Calculated properties

According to r2SCAN ΔSCF, an O atom (neighbours Ga at 1.86 Å (which has 4 O), Ga at 1.92 Å (4 O), In at 2.10 Å (5 O); 2.63 Å from the defect) at an O vacancy holding one H (charge +1; as H on metal; the missing O was bonded to 1 In, 2 Ga and 1 Zn; nearest metals Ga at 1.9 Å, Ga at 2.2 Å, In at 2.3 Å, Zn at 2.5 Å and Ga at 3.0 Å) in low-density non-crystalline InGaZnO₄ (mass density 4.75 g/cm³) (remark: not checked against measurements; a learned potential made the glass; without the cell's charged background, about 0.2 eV higher per unit of positive charge) has an oxygen 1s core-level binding energy minus its mean value in the film without defects of 0.55 eV.